{"formula": "α-cristobalite SiO2(101) with 4.9 single Si-OH groups per nm²", "case": "etch step (*O)SiF3 + H2O(g) → *OH + SiF3(OH)(g) (H2O breaking the last Si-O back bond; once the site has reacted with 2 HF), lateral cell area of 1.63 nm²", "xc": "ωB97M-V//r2SCAN+rVV10", "remark": "not checked against measurements", "E_ads of the reactant prior to reaction (more negative = stronger binding) [eV]": -0.63, "overall reaction energy, separated reactants to separated products [eV]": 0.21, "reaction energy before product desorption, relative to the separated reactants [eV]": -0.27, "E_des(product) [eV]": 0.47}
{"formula": "chlorine-passivated silicon (110) surface", "case": "reaction SiH4(g) + Cl* → SiH3* + HCl(g) (exchange with a surface group; the two bonds swap partners) at a surface Si atom, 1.25 nm² slab cell", "xc": "rev-vdW-DF2//r2SCAN+rVV10", "remark": "not checked against measurements; includes the strain of a crowded layer", "adsorption energy before reaction, E(adsorbed) − E(separated) [eV]": -0.16, "reaction energy ΔE, separated reactants → separated products [eV]": 0.59, "reaction energy ΔE, separated reactants → adsorbed products (before desorption) [eV]": 0.41, "energy required to desorb the gaseous product [eV]": 0.18}